Computed values

aqueous oxidation of the Si-Si bond of Si(GeH3)(SiH3)(OH)-SiH3 (a cluster model of SiGe) by peracetic acid, 3 further explicit waters, etchant at 1 mol/L, multistep oxidation by ωB97M-V/SMD//B3LYP-D4 (remark: this method missed its lab check; the change with temperature is unreliable) → largest free energy barrier at 80 °C measured from the reactants or any preceding minimum 102.3 kJ/mol, log10 of the Eyring rate constant per bond (s⁻¹) at 80 °C and 1 M etchant -2.3
amorphous InGaZnO4, O atom (neighbours Ga at 1.98 Å (which has 5 O), In at 2.08 Å (4 O), In at 2.16 Å (6 O), In at 2.32 Å (7 O); 4.0 Å from the defect) at an O vacancy (charge +2; the missing O was bonded to 1 In, 2 Ga and 1 Zn; nearest metals Ga at 2.2 Å, Ga at 2.2 Å, In at 2.3 Å, Zn at 2.7 Å and In at 3.3 Å) by r2SCAN (remark: not checked against measurements; a learned potential made the glass; without the cell's charged background, about 0.2 eV higher per unit of positive charge; with the core hole its sign may differ) → O 1s binding energy shift in the initial-state approximation, relative to the O mean in the pristine film -0.02 eV, initial-state O 1s core-level shift (CLS) from the same atom's binding energy in the pristine structure 0.55 eV
cadmium sulfide (CdS) in No. 216, (111) intrinsic stacking fault by PBEsol on r2SCAN geometries → potential energy offset for electrons across the fault, cation-face side minus anion-face side 0.066 eV
amorphous HfO2 surface bearing 6.7 OH groups per nm², dicarbonyl(cyclopentadienyl)(ethyl)ruthenium adsorbed, 1.19 nm² cell by r2SCAN+rVV10 (remark: one patch of a glass that a learned potential made) → adsorption-induced change in cell dipole moment, positive with the positive end outward 0.17 e Å, ZPE correction to E_ads 0.04 eV, ΔS_ads (harmonic, 250 °C, 1 bar) -198 J/(mol K)
reaction Nb(CH3O)5(g) + 4 SiH3Cl(g) → NbSi2(s) + 2 SiCl2(g) + 5 CO(g) + 27/2 H2(g) by r2SCAN+rVV10//rev-vdW-DF2 (remark: this method missed its lab check, putting depositions too far uphill) → electronic contribution to the reaction energy 13.69 eV, ΔrG at 200 °C, pi = 1 bar for every gas 2.25 eV, ΔrG at 300 °C, pi = 1 bar for every gas 0.31 eV, ΔrG at 400 °C, pi = 1 bar for every gas -1.64 eV
the gas-phase dissociative ionization e⁻ + WFCl5 → WFCl4⁺ + Cl + 2 e⁻ by B2GP-PLYP-D3(BJ)//ωB97X-D3(BJ) (remark: not checked against measurements) → thermochemical threshold Eth(0 K) 10.86 eV
gas-phase reaction TiCl(NMe2)3 → TiCl(NMe2)2 + NMe2 by CCSD(T)//PBE0-D3(BJ) (remark: not checked against measurements) → bond dissociation enthalpy (BDE) at 298 K 352.8 kJ/mol
BH2I(ads) → BHI(ads) + H(ads) on the Mo(321) surface by rev-vdW-DF2 → dTS(B-H), breaking bond 2.01 Å, TS imaginary mode frequency with a frozen slab (absolute value) 790 cm-1, net Bader charge of the adsorbate at the transition state -0.95 e, ΔZPE‡ (forward) -0.11 eV
SiO2(101) surface in the α-cristobalite phase with a silanol number of 4.9 OH/nm² (single silanols), etch step (*NH)(*O)2SiF + HF(g) + NH3(g) → (*NH)(*O)SiF2 + *OH + NH3(g) (HF breaking the Si-O back bond, with NH3 as the proton's relay; NH in place of one of the site's O neighbours), 1.63 nm² cell by transition-state theory on RPBE//r2SCAN+rVV10 (remark: r2SCAN+rVV10 missed its lab check on barriers; a barrierless path may exist; a lower adsorbed state, with the proton already passed, may exist; the products lie above the transition state; the saddle may be that of another motion) → decadic logarithm of the barrier-crossing rate constant in s⁻¹ from the adsorbed state at 25 °C -9.4, decadic logarithm of the barrier-crossing rate constant in s⁻¹ from the adsorbed state at 250 °C 0.0, decadic logarithm of the barrier-crossing rate constant in s⁻¹ from the adsorbed state at 600 °C 5.0
gaseous Mo(vinyl)F5 by PBE0-D3(BJ) → central-atom-to-ligand Mo-C distance 2.103 Å, central-atom-to-ligand Mo-F distance 1.839 Å, central Mo atomic charge from intrinsic atomic orbitals 2.17 e, Bader partial charge on the Mo centre 2.96 e
cubic boron nitride, O_N–V_B complex, charge -2 by r2SCAN (remark: such values missed their lab check, which had only other elements) → ΔEB(B 1s) relative to the perfect crystal (initial state, mean of 3 atoms 1.9 Å from the defect centre) -0.43 eV, ΔEB(B 1s) relative to the perfect crystal (initial state, mean of 4 atoms 2.7 Å from the defect centre) -1.73 eV, ΔEB(B 1s) relative to the perfect crystal (initial state, mean of 3 atoms 3.2 Å from the defect centre) -1.80 eV
bare (0001) face of ruthenium, reaction [C4H9S]* + Hf(NEtMe)4 → NEtMe* + [C4H9S]Hf(NEtMe)3 (Hf(NEtMe)4 = tetrakis(ethylmethylamido)hafnium) at a full inhibitor layer of butanethiol (bound by BuSH → C4H9S* + ½ H2; 5.7 per nm²), 1.57 nm² cell by optB88-vdW//r2SCAN+rVV10 (remark: not checked against measurements; a surface atom is drawn up, over an unknown barrier; an inhibitor lifts off the surface, over an unknown barrier; from a constrained structure, not a true saddle) → apparent activation energy relative to the separated reactants 6.83 eV, activation energy from the adsorbed state 7.73 eV
reaction Co(iPr-dad)2(g) + 2 SiH4(g) → CoSi2(s) + 2 CH3CN(g) + 6 C2H2(g) + 8 H2(g) + 2 NH3(g), iPr-dad: 1,4-diisopropyl-1,4-diazabutadiene by rev-vdW-DF2 (remark: this method missed its lab check, putting depositions too far uphill) → electronic contribution to the reaction energy 16.01 eV, ΔrG at 200 °C, pi = 1 bar for every gas 3.72 eV, ΔrG at 300 °C, pi = 1 bar for every gas 1.53 eV, ΔrG at 400 °C, pi = 1 bar for every gas -0.68 eV
amorphous In-Ga-Zn oxide (In:Ga:Zn = 5:1:3), 14 non-hydroxyl O atoms (those within 4 Å of the defect) at interstitial H (charge +1; as a hydroxyl; nearest metals Zn at 2.3 Å, In at 2.6 Å, In at 2.7 Å, In at 2.8 Å and In at 2.9 Å) by r2SCAN (remark: not checked against measurements; a learned potential made the glass; without the cell's charged background, about 0.2 eV higher per unit of positive charge) → initial-state ⟨EB(defect) − EB(no defect)⟩ for the O 1s level of the same atoms 0.05 eV
wurtzite AlN doped with Mg on 12.5% of cation sites and charge-compensated by vacancies on 4.17% of the N sites, stress-free, one quasi-random Al42Mg6N46 cell by PBEsol (remark: the same calculation in r2SCAN+rVV10 missed its lab check) → kt^2 11.0 %
MgCu2-type YNi2, r2SCAN structure by r2SCAN → ρ₀λ product (constant mean free path approximation) 22.5 ×10⁻¹⁶ Ω m²
α-gallium oxide in No. 167, point defect Si_Ga, charge +1, no free-carrier scattering, averaged over directions by r2SCAN + T-matrix and Boltzmann transport (remark: this method missed its lab check on dopants that give free carriers; the defect's scattering is probably a little low) → lattice thermal conductivity at 300 K for a defect concentration of 1 × 10¹⁷ cm⁻³ 16.3 W/(m K), kL (300 K, defect conc. 1e18 cm⁻³) 16.3 W/(m K), lattice heat conductivity for 1 × 10¹⁹ defects per cubic centimeter at 300 K 16.2 W/(m K), lattice thermal conductivity at 300 K for a defect concentration of 1 × 10²⁰ cm⁻³ 15.4 W/(m K), lattice thermal conductivity (LTC) with 1 × 10^21 defects/cm^3 at T = 300 K 11.4 W/(m K)
H/Si(100)-(2×1) (1 ML, one H per dimer atom), surface Si atom (bonded to 3 Si, and to Hf of the adsorbate; 0.1 Å above the adsorbate-free surface's top heavy atom) beside the adsorbed product of the step Si-H* + Hf(OMe)4 → Si-Hf(OMe)3* + MeOH, coverage 0.85 per nm² by HSE06 ΔSCF on r2SCAN+rVV10 geometries (remark: its lab check passed, but had no case like this; the product may have lower forms) → BE(Si 2p3/2) relative to E_vac of the surface prior to adsorption (single-line experimental calibration) 103.59 eV, Si 2p3/2 CLS relative to the substrate component -0.32 eV
pristine TiN(100), surface Ti atom (bonded to 5 N, and to F of the adsorbate; 0.1 Å below the adsorbate-free surface's top heavy atom; one of 2 alike) beside intact adsorbed BF3, coverage 0.86 per nm² by r2SCAN+rVV10 → shortest Ti–N bond 2.02 Å, largest bond length d(Ti–N) 2.23 Å, bond length between surface Ti and adsorbate F 2.17 Å
gas-phase reaction Sc(guan)3 → Sc(guan)2 + guan, guan: N,N'-diisopropyl-2-dimethylamidoguanidinato by a collision-limit estimate on r2SCAN-D4//PBE0-D3(BJ) (remark: not checked against measurements; the functionals disagree widely) → maximum possible log10 k∞ at 200 °C, k∞ in s⁻¹ -23.9, maximum possible log10 k∞ at 300 °C, k∞ in s⁻¹ -15.6, maximum possible log10 k∞ at 400 °C, k∞ in s⁻¹ -9.8
bare (110) face of tungsten, reaction SiMe3Cl → SiC3H9* + Cl* (SiMe3Cl = chlorotrimethylsilane), 1.13 nm² cell by r2SCAN+rVV10 → dTS(Si–Cl) of the bond cleaved in the reaction 2.48 Å, lower bound on the saddle-point imaginary frequency 165 cm-1
surface reaction Ti(CH3)Cl3(ads) + H(ads) → TiCl3(ads) + CH4(ads) on Si-terminated C49 TiSi2(021) (a < c < b setting) by r2SCAN+rVV10//rev-vdW-DF2 (remark: the same calculation in rev-vdW-DF2 missed its lab check; a lower minimum lies just before the saddle; DFT didn't follow the whole path) → reaction barrier referenced to the separately adsorbed reactants 0.30 eV
adsorbed layer of F atoms on Rh(211), 1.07 nm² cell by RPBE//rev-vdW-DF2 (remark: the surface itself rearranges; may be far too high, as forms that rebuild the surface were set aside) → mean formation energy per adsorbate at 22.5 per nm², against F2(g) -1.61 eV
zinc blende gallium arsenide in No. 216, As_Ga–N_As complex, charge 0 by r2SCAN (remark: such values missed their lab check, which had only other elements; one k-point can split like atoms by about 0.3 eV) → ΔEB(Ga 2p) relative to the perfect crystal (initial state, mean of 3 atoms 2.6 Å from the defect centre) -0.21 eV